First-principles data

According to r²SCAN, AgAuSb4Y2 in P-4m2 has a formation energy of -0.73 eV per atom.
According to RPBE, WMoO6 in P4/mmm (remark: doubtful: it includes the strain energy of another functional's geometry) has a formation energy of -1.83 eV per atom.
According to PBE+D3(BJ), ReS3SeSn in P3m1 has a formation energy of -0.22 eV per atom.
According to PBEsol, C2InSc6Zn in P4/mmm has a formation energy of -0.58 eV per atom.